Computed values

compound & space group & method & heat of formation [eV atom⁻¹] \\
\hline
monoclinic MgReN$_{3}$ & C2/c & r2SCAN & -0.4 \\
triclinic Fe$_{23}$O$_{25}$ & P$\bar{1}$ & r²SCAN+U & -1.5 \\
Pb3O2 & P4/nmm & r²SCAN+rVV10 & -0.9 \\
monoclinic ZrSnGe$_{2}$ & C2/m & r2SCAN & -0.4 \\
monoclinic CaTiSe$_{2}$ & P2$_{1}$/m & r2SCAN & -1.7 \\
triclinic In$_{2}$AlO$_{4}$ & P$\bar{1}$ & r2SCAN & -2.2 \\
monoclinic Ti$_{2}$GeO$_{2}$ & C2/m & r2SCAN & -2.2 \\
monoclinic Nb$_{3}$V$_{2}$Ge & P2$_{1}$/m & r2SCAN & -0.2 \\
monoclinic SrCuZnF$_{7}$ & P2$_{1}$/c & r2SCAN & -2.7 \\
monoclinic AgBi$_{2}$GaO$_{5}$ & P2$_{1}$ & r²SCAN+rVV10 & -1.3 \\
monoclinic Cu$_{2}$ScAlO$_{4}$ & C2/c & r2SCAN & -2.4 \\
rhombohedral CoFeO$_{3}$ & R$\bar{3}$ & r2SCAN & -1.5 \\